According to HSEsol, ErAu5 in F-43m has an electronic DOS in a window of about ±0.2 eV centered on the Fermi energy of 0.484 states/eV per atom, a spin polarization near EF of 0.09 % and a largest local magnetic moment (spin contribution) of 3.041 μB.